Computed values

formula; system; functional; remark; result
non-crystalline In–Ga–Zn oxide with [In]:[Ga]:[Zn] = 4:1:1; O atom (neighbours In at 2.09 Å (which has 4 O), Zn at 2.22 Å (5 O), In at 2.22 Å (5 O), In at 2.28 Å (6 O)), sample 4, generated by quenching, no defect introduced; r²SCAN ΔSCF; "not checked against measurements; a learned potential made the glass"; ΔBE(O 1s) relative to the O mean in the defect-free film 0.40 eV
an O vacancy in amorphous In-Ga oxide (In:Ga = 1:5); 180-atom sample no. 2, Fermi level at the conduction band minimum, against ½O2; HSE06; "a learned potential made the glass; not checked against measurements"; E_f + Em (lowest formation energy, long-range migration barrier), q = +2 4.46 eV
the gas-phase reaction Al(acac)3 → Al(acac)2 + acac; acac: acetylacetonato; r²SCAN-D4//PBE0-D3(BJ); "not checked against measurements; the program warned about an electronic state"; bond dissociation energy at 298 K (as an enthalpy) 396.7 kJ/mol
Al-terminated RuAl(100) with one Al atom in the surface plane replaced by In; -; rev-vdW-DF2; -; "signed vertical distance of In above the clean slab's top atoms 0.48 Å; In off-centering distance 0.48 Å; shortest d(In–Ru) 2.74 Å; shortest d(In–Al) 3.04 Å; atoms-in-molecules (AIM) charge of indium 0.17 e; greatest distance moved by a host atom 0.02 Å"